Computed values

With r²SCAN, we obtain for orthorhombic NbCuO<sub>4</sub> [Pbcm] a ΔE<sub>f</sub> of -1.94 eV atom⁻¹.
With r²SCAN, we obtain for SrFeO2 [Cmcm] a shear modulus G of 42 GPa and a tensile modulus of 111 GPa.
Calculations on BiSe3 [P-31m] with r2SCAN+D4 yield a bulk modulus K of 22 GPa.
Calculations on tetragonal CoMnSi<sub>4</sub> [P4/mmm] (double counting: fixed, bands: pbesol, kelvin: 600) with PBEsol+DMFT at 600 K with a fixed double counting, paramagnetic yield a charge gap of the paramagnetic DMFT solution of 0.0 eV, an effective mass enhancement from dynamical mean-field theory of 1.35, a linear specific-heat coefficient γ (DMFT, per f.u.) of 7.2 mJ/(mol K²), a long-lived local magnetic moment (DMFT) of 0.28 μB and a largest DMFT instantaneous local moment m<sub>inst</sub> along the spin quantisation axis of 1.76 μB.
Calculations on orthorhombic TaSc<sub>2</sub>MgS<sub>6</sub> [Imm2] with r2SCAN+rVV10 yield a net magnetization of 0.00 μB per atom.
Calculations on monoclinic Al<sub>2</sub>Au<sub>5</sub>SrAs [P2<sub>1</sub>/m] with r²SCAN yield a density ρ of 11.05 g/cm3, an energy above the lowest-energy combination of other phases of 40 meV atom⁻¹, an E<sub>coh</sub> per atom of 3.75 eV atom⁻¹ and a N(E<sub>F</sub>) of 0.22 per eV per atom.
With r2SCAN+rVV10, we obtain for Si2Sb2Te [P-3m1] (no spin) a calculated band-gap energy of 0.00 eV.
With r²SCAN, we obtain for orthorhombic PaYCeO<sub>6</sub> [Cmmm] a density ρ of 7.87 g/cm3, an energy above the lowest-energy combination of other phases of 2 meV atom⁻¹ and an E<sub>coh</sub> per atom of 7.42 eV atom⁻¹.
Calculations on tetragonal Mn<sub>2</sub>V<sub>3</sub>C<sub>2</sub> [I4/mmm] with r²SCAN yield a ΔE<sub>f</sub> of -0.41 eV atom⁻¹.
Calculations on rhombohedral Mg<sub>3</sub>PN [R-3c] with r²SCAN yield a net magnetization of 0.00 μB per atom.
Calculations on tetragonal CrTa<sub>4</sub>Si<sub>3</sub> (112) [I4/mcm] with r²SCAN yield a surface energy of 2.52 J/m2.
Calculations on trigonal LuAg3Sb2 [P-3m1, trigonal] (ISPIN = 1) with r2SCAN+rVV10 yield a calculated band-gap energy of 0.00 eV.
With r2SCAN+rVV10, we obtain for Mg2CdBi2 [P-3m1] a density ρ of 6.78 g/cm3, an energy above the lowest-energy combination of other phases of 69 meV atom⁻¹, an E<sub>coh</sub> per atom of 2.15 eV atom⁻¹ and a N(E<sub>F</sub>) of 0.17 per eV per atom.
With r²SCAN, we obtain for SrTiO2(TeO3) [P-1] a density ρ of 4.92 g/cm3 and an E<sub>coh</sub> per atom of 5.41 eV atom⁻¹.
With a learned potential, on a structure that the potential relaxed and DFT didn't, we obtain for rhombohedral Mo<sub>2</sub>Ti<sub>2</sub>N<sub>3</sub> [R-3m] a MLIP-relaxed volume (no DFT relaxation) of 10.56 A^3/atom, a ΔE<sub>f</sub> with both energy and relaxation from an ML potential instead of DFT of -1.072 eV atom⁻¹ and a ML-potential decomposition energy (negative if stable, structure relaxed by the potential and not by DFT) of 85 meV atom⁻¹.
With r2SCAN+rVV10, we obtain for tetragonal AlZn<sub>3</sub>As<sub>3</sub> [P-4m2] a density ρ of 5.11 g/cm3, an energy above the lowest-energy combination of other phases of 16 meV atom⁻¹ and an E<sub>coh</sub> per atom of 2.87 eV atom⁻¹.
With r²SCAN, we obtain for tetragonal Al<sub>2</sub>Ni<sub>4</sub>MnMg [I4/mmm] a net magnetization of 0.66 μB per atom.
With r²SCAN, we obtain for Nd2Zr3N3 [P4/mmm] (remark: 4f moments left out) a net magnetization of 0.00 μB per atom.
With HSE, we obtain for cubic AlBa<sub>2</sub>AtO<sub>6</sub> [Fm-3m] a calculated direct band gap of 4.22 eV.
Calculations on tetragonal Ga<sub>3</sub>Pt<sub>6</sub>CoLi<sub>2</sub> [I4/mmm] with r²SCAN yield a bulk modulus K of 179 GPa.
With r²SCAN, we obtain for hexagonal OsW<sub>3</sub>C<sub>2</sub> (10-10) [P-6m2] a surface energy of 3.39 J/m2.
Calculations on orthorhombic Ni<sub>2</sub>CoMnGe<sub>2</sub> [Pmma] with r²SCAN yield a V/N of 12.1 A^3/atom.
With GGA-PBEsol, we obtain for cubic GaVMn<sub>2</sub> [Fm-3m] a ΔE<sub>f</sub> of -0.22 eV atom⁻¹.
Calculations on trigonal ZrSrBaO<sub>4</sub> [P-31m] with r²SCAN yield a ΔE<sub>f</sub> of -3.13 eV atom⁻¹.